Calculations on BaCuSbSe3 [Cc, no. 9] with a calculation of effective masses (r²SCAN on HSE06's structure, without spin-orbit coupling) yield a minimum eigenvalue of the hole effective-mass tensor of 0.23 m_e, a mh* along the heaviest direction of 0.67 m_e, a separation ΔE between the top valence band and the next lower band at the hole band edge of 0.53 eV, a smallest vertical gap to the next band up among states near the conduction band edge of 0.17 eV, a minimum VB1–VB2 splitting over states near the VBM of 0.34 eV and an average effective mass of the heavier carrier (r2SCAN) of 0.39 m_e.

Calculations on In3AsSe2S [Amm2, no. 38] with a calculation of effective masses (r²SCAN on HSE06+D3's structure, without spin-orbit coupling) yield a minimum eigenvalue of the hole effective-mass tensor of 0.33 m_e, a mh* along the heaviest direction of 14.37 m_e, a separation ΔE between the top valence band and the next lower band at the hole band edge of 0.24 eV, a smallest vertical gap to the next band up among states near the conduction band edge of 0.74 eV and a minimum VB1–VB2 splitting over states near the VBM of 0.23 eV.

With a calculation of effective masses (r²SCAN on HSE06's structure, without spin-orbit coupling), we obtain for Ruddlesden-Popper Ba2PbO4 [I4/mmm] a minimum eigenvalue of the hole effective-mass tensor of 1.88 m_e, a mh* along the heaviest direction of 2.15 m_e, a separation ΔE between the top valence band and the next lower band at the hole band edge of 0.05 eV, a r2SCAN minimum direct CB1–CB2 splitting near the CBM of 2.74 eV and a minimum VB1–VB2 splitting over states near the VBM of 0.00 eV.

Calculations on CuZn4PS3 [P3m1, no. 156] with DFT (r2SCAN) yield a minimum eigenvalue of the hole effective-mass tensor of 0.18 m_e, a hole density-of-states effective mass of 1.12 m_e, a separation ΔE between the top valence band and the next lower band at the hole band edge of 0.00 eV, a minimum VB1–VB2 splitting over states near the VBM of 0.00 eV and an energy separation between the VBM and the opposite-spin valence band edge of 0.00 eV.

Calculations on CaB2C4 [Amm2, no. 38] with a calculation of effective masses (r²SCAN on HSE06's structure, without spin-orbit coupling) yield a minimum eigenvalue of the hole effective-mass tensor of 0.19 m_e, a mh* along the heaviest direction of 0.99 m_e, a separation ΔE between the top valence band and the next lower band at the hole band edge of 0.06 eV, a smallest vertical gap to the next band up among states near the conduction band edge of 1.65 eV, a minimum VB1–VB2 splitting over states near the VBM of 0.00 eV and an average effective mass of the heavier carrier (r2SCAN) of 0.31 m_e.

Calculations on Tl2Al2Sb2O7 [P-3m1] with a calculation of effective masses (r²SCAN on HSE06's structure, without spin-orbit coupling) yield a minimum eigenvalue of the hole effective-mass tensor of 3.57 m_e, a mh* along the heaviest direction of 8.02 m_e, a separation ΔE between the top valence band and the next lower band at the hole band edge of 0.52 eV, a smallest vertical gap to the next band up among states near the conduction band edge of 0.84 eV and a minimum VB1–VB2 splitting over states near the VBM of 0.09 eV.

With a calculation of effective masses (r²SCAN on HSE06's structure, without spin-orbit coupling), we obtain for CaZn2As2 [P-3m1, no. 164] a minimum eigenvalue of the hole effective-mass tensor of 0.29 m_e, a mh* along the heaviest direction of 0.58 m_e, a separation ΔE between the top valence band and the next lower band at the hole band edge of 0.00 eV, a smallest vertical gap to the next band up among states near the conduction band edge of 0.65 eV, a minimum VB1–VB2 splitting over states near the VBM of 0.00 eV and an average effective mass of the heavier carrier (r2SCAN) of 0.35 m_e.

Calculations on AgCuZrS3 [Pmma, no. 51] with a calculation of effective masses (r²SCAN on HSE06's structure, without spin-orbit coupling) yield a minimum eigenvalue of the hole effective-mass tensor of 0.26 m_e, a mh* along the heaviest direction of 3.80 m_e, a separation ΔE between the top valence band and the next lower band at the hole band edge of 0.39 eV, a smallest vertical gap to the next band up among states near the conduction band edge of 0.29 eV, a minimum VB1–VB2 splitting over states near the VBM of 0.31 eV and an abs(Ec↑ − Ec↓) of 0.00 eV.

Calculations on beta-Zn2P2O7 [C2/m] with a calculation of effective masses (r²SCAN on HSE06's structure, without spin-orbit coupling) yield a minimum eigenvalue of the hole effective-mass tensor of 0.97 m_e, a mh* along the heaviest direction of 5.73 m_e, a separation ΔE between the top valence band and the next lower band at the hole band edge of 0.56 eV, a smallest vertical gap to the next band up among states near the conduction band edge of 3.10 eV and a minimum VB1–VB2 splitting over states near the VBM of 0.41 eV.

With DFT (r2SCAN), we obtain for SnGeO3 [R-3, no. 148] a minimum eigenvalue of the hole effective-mass tensor of 0.40 m_e, a mh* along the heaviest direction of 0.80 m_e, a separation ΔE between the top valence band and the next lower band at the hole band edge of 2.17 eV, a smallest vertical gap to the next band up among states near the conduction band edge of 0.85 eV and a minimum VB1–VB2 splitting over states near the VBM of 1.99 eV.

With r²SCAN+U+rVV10, we obtain for MnBr2 [P-3m1] a minimum eigenvalue of the hole effective-mass tensor of 1.60 m_e and a separation ΔE between the top valence band and the next lower band at the hole band edge of 0.00 eV.

Calculations on CaZn3O4 [I-42m] with a calculation of effective masses (r²SCAN on HSE06's structure, without spin-orbit coupling) yield a minimum eigenvalue of the hole effective-mass tensor of 2.28 m_e, a mh* along the heaviest direction of 3.63 m_e, a separation ΔE between the top valence band and the next lower band at the hole band edge of 0.07 eV, a smallest vertical gap to the next band up among states near the conduction band edge of 3.53 eV and a minimum VB1–VB2 splitting over states near the VBM of 0.00 eV.

With a calculation of effective masses (r²SCAN on HSE06's structure, without spin-orbit coupling), we obtain for TlSbO3 [R-3, no. 148] a minimum eigenvalue of the hole effective-mass tensor of 0.48 m_e, a mh* along the heaviest direction of 2.66 m_e, a separation ΔE between the top valence band and the next lower band at the hole band edge of 1.16 eV, a smallest vertical gap to the next band up among states near the conduction band edge of 2.32 eV and a minimum VB1–VB2 splitting over states near the VBM of 0.99 eV.

Calculations on TeO3 [R-3c] with a calculation of effective masses (r²SCAN on HSE06's structure, without spin-orbit coupling) yield a minimum eigenvalue of the hole effective-mass tensor of 2.58 m_e, a mh* along the heaviest direction of 4.51 m_e, a separation ΔE between the top valence band and the next lower band at the hole band edge of 0.07 eV, a smallest vertical gap to the next band up among states near the conduction band edge of 5.00 eV and a minimum VB1–VB2 splitting over states near the VBM of 0.00 eV.

Calculations on Ca3PbO4 [Pm-3m, no. 221] with a calculation of effective masses (r²SCAN on HSE06's structure, without spin-orbit coupling) yield a minimum eigenvalue of the hole effective-mass tensor of 0.15 m_e, a mh* along the heaviest direction of 0.15 m_e, a separation ΔE between the top valence band and the next lower band at the hole band edge of 3.00 eV, a smallest vertical gap to the next band up among states near the conduction band edge of 0.00 eV, a minimum VB1–VB2 splitting over states near the VBM of 3.00 eV and an average effective mass of the heavier carrier (r2SCAN) of 0.78 m_e.

Calculations on WMo2Te6 [R3m, no. 160] with a calculation of effective masses (r²SCAN on HSE06+D3's structure, without spin-orbit coupling) yield a minimum eigenvalue of the hole effective-mass tensor of 1.44 m_e, a separation ΔE between the top valence band and the next lower band at the hole band edge of 0.21 eV, a smallest vertical gap to the next band up among states near the conduction band edge of 0.28 eV and a minimum VB1–VB2 splitting over states near the VBM of 0.09 eV.

Calculations on TlAsO3 [R-3] with a calculation of effective masses (r²SCAN on HSE06's structure, without spin-orbit coupling) yield a minimum eigenvalue of the hole effective-mass tensor of 0.38 m_e, a mh* along the heaviest direction of 2.95 m_e, a separation ΔE between the top valence band and the next lower band at the hole band edge of 0.98 eV, a smallest vertical gap to the next band up among states near the conduction band edge of 2.08 eV and a minimum VB1–VB2 splitting over states near the VBM of 0.74 eV.

Calculations on Ra2CdWO6 [Fm-3m] with a calculation of effective masses (r²SCAN on HSE06's structure, without spin-orbit coupling) yield a minimum eigenvalue of the hole effective-mass tensor of 1.00 m_e, a mh* along the heaviest direction of 1.00 m_e, a separation ΔE between the top valence band and the next lower band at the hole band edge of 0.32 eV, a smallest vertical gap to the next band up among states near the conduction band edge of 0.58 eV and a minimum VB1–VB2 splitting over states near the VBM of 0.00 eV.

Calculations on Ra2HgWO6 [Fm-3m, no. 225] with a calculation of effective masses (r²SCAN on HSE06's structure, without spin-orbit coupling) yield a minimum eigenvalue of the hole effective-mass tensor of 0.68 m_e, a mh* along the heaviest direction of 0.68 m_e, a separation ΔE between the top valence band and the next lower band at the hole band edge of 0.00 eV, a smallest vertical gap to the next band up among states near the conduction band edge of 0.66 eV and a minimum VB1–VB2 splitting over states near the VBM of 0.00 eV.

Calculations on Ca3BN3 [P4/mmm, no. 123] with a calculation of effective masses (r²SCAN on HSE06's structure, without spin-orbit coupling) yield a minimum eigenvalue of the hole effective-mass tensor of 0.55 m_e, a separation ΔE between the top valence band and the next lower band at the hole band edge of 0.00 eV, a smallest vertical gap to the next band up among states near the conduction band edge of 0.77 eV, a minimum VB1–VB2 splitting over states near the VBM of 0.00 eV and an average effective mass of the heavier carrier (r2SCAN) of 0.82 m_e.

With a calculation of effective masses (r²SCAN on HSE06's structure, without spin-orbit coupling), we obtain for Ba2PbTeO6 [C2/m, no. 12] a minimum eigenvalue of the hole effective-mass tensor of 0.69 m_e, a mh* along the heaviest direction of 2.45 m_e, a separation ΔE between the top valence band and the next lower band at the hole band edge of 1.06 eV, a smallest vertical gap to the next band up among states near the conduction band edge of 1.98 eV, a minimum VB1–VB2 splitting over states near the VBM of 0.97 eV and an abs(Ec↑ − Ec↓) of 0.00 eV.

Calculations on Cs2TlAlH6 [Fm-3m, no. 225] with a calculation of effective masses (r²SCAN on HSE06's structure, without spin-orbit coupling) yield a minimum eigenvalue of the hole effective-mass tensor of 0.40 m_e, a mh* along the heaviest direction of 0.40 m_e, a separation ΔE between the top valence band and the next lower band at the hole band edge of 1.08 eV, a smallest vertical gap to the next band up among states near the conduction band edge of 1.98 eV, a minimum VB1–VB2 splitting over states near the VBM of 0.99 eV and an average effective mass of the heavier carrier (r2SCAN) of 0.55 m_e.

With a calculation of effective masses (r²SCAN on HSE06's structure, without spin-orbit coupling), we obtain for LuCuS2 [Pnma, no. 62] a minimum eigenvalue of the hole effective-mass tensor of 0.97 m_e, a mh* along the heaviest direction of 1.91 m_e, a separation ΔE between the top valence band and the next lower band at the hole band edge of 0.01 eV, a smallest vertical gap to the next band up among states near the conduction band edge of 0.00 eV, a minimum VB1–VB2 splitting over states near the VBM of 0.00 eV and an average effective mass of the heavier carrier (r2SCAN) of 1.39 m_e.

With r²SCAN+rVV10, we obtain for Ra2ZnN2 [I4/mmm] a minimum eigenvalue of the hole effective-mass tensor of 0.63 m_e, a mh* along the heaviest direction of 1.71 m_e, a hole density-of-states effective mass of 1.98 m_e, a separation ΔE between the top valence band and the next lower band at the hole band edge of 0.38 eV, a minimum VB1–VB2 splitting over states near the VBM of 0.07 eV and an energy separation between the VBM and the opposite-spin valence band edge of 0.00 eV.